DFT results

tetragonal Ca<sub>3</sub>Zn<sub>2</sub>Ga (P4/mmm), (100)-plane biaxial strain: -0.5%
functional: DFT (r2SCAN)
lowest zone-centre optic mode frequency (negative when imaginary): 85.67 cm⁻¹

LuSb2O4Cl (P4/mmm), +1.6% biaxial strain in the (100) plane
functional: DFT (r2SCAN)
lowest zone-centre optic mode frequency (negative when imaginary): 65.32 cm⁻¹
mean clamped-ion dielectric constant: 5.422
orientationally averaged refractive index in the long-wavelength limit: 2.329

tetragonal NiSn<sub>4</sub> (I4/mmm), (001)-plane biaxial strain: -2.4%
functional: DFT (r2SCAN)
lowest zone-centre optic mode frequency (negative when imaginary): 42.52 cm⁻¹

rhombohedral Al<sub>4</sub>PAsSb<sub>2</sub> (R3m)
functional: DFT (PBEsol)
lowest zone-centre optic mode frequency (negative when imaginary): 41.66 cm⁻¹
Tr(κ<sub>L</sub>)/3 at 300 K: 20.56 W/mK
lattice contribution to the thermal conductivity normal to the c axis at 300 K: 23.59 W/mK
average lattice thermal conductivity of the isotopically pure crystal at 300 K: 20.75 W/mK